{"formula": "ordered PbGe0.5Si0.5O4", "sg": "P3", "xc": "SevenNet-l3i5 (machine-learned potential)", "lowest optical phonon at the zone centre (negative if imaginary) [cm⁻¹]": -90.14}